Calculated properties

At the DFT-PBE level, B2 FeCo (biaxially strained by -2.4% in the (001) plane) shows a net magnetic moment μ of 2.21 μB per atom. In experiments on unstrained FeCo (CsCl type (B2), Pm-3m), the saturation moment per atom is 2.35 μB (atomically ordered).

According to PBE+U, triclinic Fe₃VAg₄O₈ in P1 has a net magnetic moment μ of 0.19 μB per atom.

At the DFT-PBEsol level, rhombohedral Sn₂CoCu₂Ag₃ in R3m shows a net magnetic moment μ of 0.16 μB per atom.

According to RPBE, monoclinic FeMo₃N₄ in P2/m (-3% [010] uniaxial strain) has a net magnetic moment μ of 0.39 μB per atom.

At the r2SCAN+rVV10 level, tetragonal Pb₂TiBeSr in P4/nmm (constrained to the CaBeTiPb₂ lattice) (remark: doubtful) shows a net magnetic moment μ of 0.38 μB per atom.

According to r2SCAN+D3(BJ), cubic DyBaSrSbO₆ in F4̄3m has a net magnetic moment μ of 0.50 μB per atom.

According to DFT-r2SCAN, rhombohedral PdMn₃Rb₂O₆ in R3m has a net magnetic moment μ of 0.90 μB per atom.

According to DFT-PBE, tetragonal CuSmYO₄ in I4mm has a net magnetic moment μ of 0.69 μB per atom.